With PBEsol, we obtain for rock salt AlN with Mg on 16.7% of the cation sites and Hf on 16.7% of the cation sites (stress-free, one quasi-random Al32Mg8Hf8N48 cell) (remark: the same calculation in r2SCAN+rVV10 missed its lab check) a relative energy with respect to the wurtzite phase of 45.9 meV per formula unit.
With r²SCAN+rVV10, we obtain for the reaction SiH4(g) → SiH3* + H* (dissociative adsorption; SiH3 goes to the Al adatom and H to the N rest atom) at an adatom and the nearest rest atom (bare Al and bare N) on clean AlN(000-1) surface with aluminum adatoms in a (2×2) arrangement (1.00 nm² cell) a R(Si-Al) in the transition-state geometry, new bond of 2.81 Å, a R(H-N) in the transition-state geometry, new bond of 1.59 Å, a d(Si–H) at the TS (bond cleaved) of 1.68 Å and a lower limit of the transition-state imaginary frequency of 756 1/cm.
Calculations on the band of the C-C stretch of CH bonded to two C (mixed with the bend of CH bonded to two C; skeletal bend at Si bonded to C and three O; the 3rd highest in wavenumber of 4 such; one mode per cell) at the reacting site after the step O-H* + SiPh(OMe)3 → O-SiPh(OMe)2* + MeOH on α-cristobalite SiO2(101) surface with 4.9 single silanol groups per nm² (1.6 nm² cell) with r²SCAN+rVV10 (remark: the product may have lower forms) yield an average length of the stretching bonds of 1.399 Å, a bond-projected interatomic force constant in Cartesian coordinates of 30.8 eV/Å² and a participation of the named motion in the band of 46 %.
Calculations on diffusion of the interstitial H along the Σ13 (510)[001] symmetric tilt grain boundary in diamond-cubic Si (charge +1) with DD-PBE0 (remark: not checked against measurements; no finite-size charge correction) yield a migration energy along [001] of 0.85 eV, a migration energy along [1-50] of 0.86 eV and a lowest activation energy for migration along the boundary minus that in the bulk of 0.39 eV.
With rev-vdW-DF2, we obtain for Ir(C2H4) on Al/Ir-terminated IrAl(110) a q_Bader(ads) of -0.45 e, a work function shift on adsorption at 1 adsorbate per 1.02 nm² of -0.57 eV and a top harmonic vibrational frequency of the adsorbed species of 3088 1/cm.
With HSE06, we obtain for N_O in amorphous In-Ga oxide (In:Ga = 1:2) (at an O site originally bonded to Ga at 1.78 Å, In at 2.05 Å, In at 2.12 Å, Fermi level at the conduction band minimum, against ½N2 and ½O2) (remark: a learned potential made the glass; not checked against measurements, and a related check on crystals missed; one site in one model) an E_form, charge state -1 of 4.28 eV.
With r²SCAN+rVV10, we obtain for one NH3 molecule in hydrogenated amorphous silicon-carbon alloy (a-SiC:H) with 42 at.% H (model composition Si40C44H60) (at one cell's bottleneck, in a ring of 9 Si and 9 C atoms, centred 1.17 Å from the nearest atom of the undisturbed glass, closest contact H to H 1.51 Å, at the transition state) (remark: the glass is a bond-switching model; a lower path may be missing) a q_Bader(molecule) of 0.01 e, a longest molecular bond length of 1.019 Å, a largest single-atom displacement of the glass network of 1.20 Å and a strain energy of the glass network of 1.49 eV.
Calculations on the reaction N-H* + Mo(NtBu)2(NMe2)2 → N-Mo(NtBu)2(NMe2)* + HNMe2 (Mo(NtBu)2(NMe2)2 = bis(tert-butylimido)bis(dimethylamido)molybdenum) at a full inhibitor layer of acetic acid (bound by AcOH + NH2* → C2H3O2* + NH3; 4.3 per nm²), less one molecule per cell, on amorphous Si3N4, surface groups: 4.3 NH2/nm² + 4.3 NH/nm² (1.16 nm² cell, gas at 10 Pa) with transition-state theory on r²SCAN+rVV10 (remark: not checked against measurements; an unconfirmed saddle; its edge-sharing tetrahedra may be unusually reactive; one patch of a glass that a learned potential made; the slab has a lower form; with estimated vibrations) yield a kB T² d ln k/dT for the reaction from the adsorbed state at 250 °C of 1.60 eV, a log10 of the forward prefactor in s⁻¹ at 250 °C, with the adsorbed state as the initial state of 9.3, a log10(k/s⁻¹) from the adsorbed state at 250 °C of -6.1, a common logarithm of the rate coefficient for the reverse process (per second) at 250 °C of 9.1 and a log10 of the reactive sticking coefficient at 250 °C of -17.4.
With scalar-relativistic Hartree-Fock, we obtain for an isolated neutral Mo–Bi atom pair (lowest electronic state found, head-on collision, by centre-of-mass energy) (remark: not checked against measurements) an internuclear separation at closest approach for E = 300 eV of 1.008 Å, an internuclear separation at closest approach for E = 1000 eV of 0.751 Å and an internuclear separation at closest approach for E = 3000 eV of 0.548 Å.
With PBEsol, we obtain for polar Pca2₁ HfO2 containing Y on 6.25% of cation sites together with compensating O-site vacancies on 1.56% of O sites (stress-free, one quasi-random Hf30Y2O63 cell, single domain, axis 1 the long one and 3 along the polarization as counted from fluorite) (remark: not checked against measurements) a C11 of 371 GPa, a C22 of 380 GPa, a C33 of 377 GPa, a C23 of 128 GPa, a C13 of 117 GPa and a C12 of 148 GPa.
Calculations on the complex formed by an interstitial hydrogen atom and an arsenic atom occupying a nitrogen lattice site in alpha-gallium nitride (net spin 1 μB at charge 0 and 0 μB at charge -1, in a metastable form at charge 0) with HSE06 (remark: one charge is never the lowest (negative U); such barriers missed their lab check, and real ones can be far lower) yield a height of the crossing point above the initial-state minimum in the configuration coordinate diagram, electron capture at q = 0 of 0.08 eV and an activation barrier for capture of an electron at charge 0, Marcus model of 0.23 eV.
Calculations on gaseous ZrCp(NH2)3 with PBE0-D3(BJ) yield a minimum Zr-C distance from the central atom to a ligand of 2.499 Å, a maximum Zr-C distance between the central atom and its ligands of 2.579 Å, a Zr-N internuclear separation (center-ligand) of 2.055 Å, an intrinsic atomic orbital (IAO) charge of the central Zr atom of 1.44 e and a net Bader charge on the Zr center of 2.38 e.